Computed values

Task: estimate the HSE06 on r2SCAN geometries result for an O atom (neighbours Zn at 1.91 Å (which has 5 O), Zn at 2.03 Å (3 O), In at 2.09 Å (5 O), Zn at 2.36 Å (5 O); 2.6 Å from the defect) at interstitial H (charge -1; as H on metal; nearest metals Zn at 1.6 Å, In at 1.8 Å, Zn at 3.0 Å, Ga at 3.2 Å and In at 3.3 Å) in a-InGaZnO4 model prepared by cooling at 270 K/ps (remark: such values missed their lab check; a learned potential made the glass; usually not the lowest form at this charge; includes a lasting rearrangement of the glass).
Answer: ¹⁷O quadrupole coupling constant (C_Q) 3.98 MHz and EFG tensor asymmetry 0.53